Computed values

r2SCAN on HSE06 geometries run on wurtzite gallium nitride, complex of a vacancy on the N sublattice and As incorporated on the N sublattice, charge 0, spin 1/2, about Cs symmetry, nucleus: Ga with 4 N at 1.92 to 1.94 Å, 6.19 Å from the atom with the most spin (remark: the isotropic part lacks core polarization; in a test radical the isotropic part was over 25% off the all-electron value) finished: Fermi contact term for ⁶⁹Ga = 64.4 MHz, b(⁶⁹Ga) (axial hf term, A∥ = a + 2b) = 5.32 MHz
r2SCAN on HSE06 geometries run on monoclinic gallium oxide, complex of an O interstitial and an O interstitial, charge +1, spin 1/2, about C1 symmetry, nucleus: Ga with 6 O at 1.92 to 2.08 Å, 2.94 Å from the atom with the most spin (remark: this charge is never the stable one; the isotropic part lacks core polarization; in a test radical the isotropic part was over 25% off the all-electron value) finished: Fermi contact term for ⁶⁹Ga = -22.8 MHz, b(⁶⁹Ga) (axial hf term, A∥ = a + 2b) = 0.17 MHz
HSE06 hybrid DFT run on monoclinic IGZO (P2/m), complex of an interstitial F atom and Mg incorporated on the Zn sublattice, Ga and Zn ordered in rows, charge 0, spin 1/2, about C1 symmetry, nucleus: Ga with 5 O at 1.88 to 2.12 Å, 3.55 Å from the atom with the most spin (remark: a lower, rearranged state exists; the isotropic part lacks core polarization) finished: Fermi contact term for ⁶⁹Ga = -35.3 MHz, b(⁶⁹Ga) (axial hf term, A∥ = a + 2b) = 2.75 MHz